Computed values

Si nitride Si-N bond cleavage by OH⁻ (Si(OH)3-NHSiH3 cluster, aqueous phase), 2 further explicit waters, etchant at 1 mol/L, associative path; LC-ωPBE-D3(BJ)/SMD//B3LYP-D4 (remark: this method missed its lab check; ωB97M-V's Si-N barriers are far below those from measured etch rates); Gibbs free energy barrier at 25 °C (largest rise from the reactants or any preceding minimum) 53.1 kJ mol⁻¹; log10 of the pseudo-first-order Eyring rate constant per bond in s⁻¹ at 25 °C and 1 mol/L etchant 3.5
Re interstitial in a-MoN, relaxed from the largest voids, mean over sites; RPBE on r2SCAN geometries (remark: the same calculation in r2SCAN missed its lab check; a learned potential made the glass; the glass settled further at some sites; single hops understate the barrier to diffusion); energy barrier of the most facile single hop 1.18 eV; solution energy at the transition state of the lowest-barrier hop (bulk Re reference) 2.41 eV